Computed values

compound & symmetry & system & method & result \\
\hline
PtO2 & No. 58 & temperature: 300, grain: 20 & Boltzmann equation in r²SCAN & r2SCAN BTE lattice thermal conductivity at room temperature, averaged over x, y and z 114.08 W/(m K); r2SCAN BTE phonon thermal conductivity κph in the direction of poorest heat conduction at room temperature 23.12 W/(m K); κL anisotropy (max/min) at room temperature from the r²SCAN phonon BTE 11.35; average relative linewidth ⟨Γ/ω⟩ at room temperature from the r2SCAN phonon Boltzmann equation 0.2 %; fractional contribution of intermode tunnelling to κph at room temperature from the phonon Boltzmann equation in r2SCAN 0.0 %; κL (r2SCAN, T = 300 K, grain size 20 nm) 12.4 W/(m K) \\
NbS2ICl & No. 2 & - & Boltzmann equation in r²SCAN+rVV10 & r2SCAN BTE lattice thermal conductivity at room temperature, averaged over x, y and z 4.63 W/(m K); r2SCAN BTE phonon thermal conductivity κph in the direction of poorest heat conduction at room temperature 0.99 W/(m K); fractional contribution of intermode tunnelling to κph at room temperature from the phonon Boltzmann equation in r2SCAN 2 % \\